Crystal & Symmetry & System & Method & Remark & Smallest-magnitude principal value of the ²⁹Si hyperfine tensor [MHz] & ²⁹Si principal hyperfine coupling constant (intermediate in magnitude) [MHz] & Largest-magnitude principal component of A(²⁹Si) [MHz] \\
\hline
diamond cubic Si & Fd-3m & interstitial Pt, charge +1, spin 1/2, about C2h symmetry, nucleus: Si with 4 Si at 2.32 to 2.60 Å and 1 Pt at 2.41 Å, 2.6 Å from the atom with the most spin, mean of 4 alike & HSE06 & probably depends on the cell's size; the isotropic part lacks core polarization & -2.15 & 8.12 & 8.49 \\
4H-silicon carbide & - & oxygen–oxygen complex (O_i–O_C), 4H polytype, charge +1, spin 1/2, on the hexagonal site of C, about Cs symmetry, nucleus: Si with 4 C at 1.86 to 1.89 Å, 2.97 Å from the atom with the most spin, mean of 2 alike & HSE06 & this charge is never the stable one; the isotropic part lacks core polarization & -25.2 & -25.8 & -29.7 \\
beta-silicon nitride & - & vacancy–carbon complex (V_N–C_Si), charge 0, spin 1/2, on the N site with 3 Si at a mean 1.73 Å, about Cs symmetry, nucleus: Si with 3 N at 1.75 to 1.77 Å, 3.28 Å from the atom with the most spin & HSE06 & the isotropic part lacks core polarization & -8.31 & -8.42 & -12.5 \\